Computed values

With rev-vdW-DF2//r²SCAN+rVV10, we obtain for the reaction O-H* + Hf(OiPr)4 → O-Hf(OiPr)3* + iPrOH (Hf(OiPr)4 = tetraisopropoxohafnium) at a full inhibitor layer of (dimethylamino)trimethylsilane (bound by SiMe3(NMe2) + H* → SiC3H9* + C2H7N; 2.8 per nm²), less one molecule per cell, on a-SiO2 with a surface OH coverage of 4.1 per nm² (1.45 nm² supercell) (remark: not checked against measurements; one patch of a glass that a learned potential made; the slab has a lower form) a reaction energy (from the separated reactants to the adsorbed products) of -1.17 eV and a reaction energy (from the separated reactants to the separated products) of -0.24 eV. Calculations on an O atom (bonded to 2 Ga and 1 Zn; 2.60 Å from the defect) at an O vacancy (charge +2; the missing O was bonded to 3 In and 1 Ga; nearest metals In at 2.1 Å, Ga at 2.3 Å, In at 2.5 Å, In at 3.0 Å and Ga at 3.3 Å) in a-InGaZnO4 with DFT-r2SCAN (remark: not checked against measurements; a learned potential made the glass; includes a lasting rearrangement of the glass; without the cell's charged background, about 0.2 eV higher per unit of positive charge; with the core hole its sign may differ) yield an initial-state O 1s binding-energy shift (relative to its element's mean in the defect-free film) of -0.10 eV and an initial-state O 1s binding-energy shift (relative to the same atom without the defect) of 0.23 eV.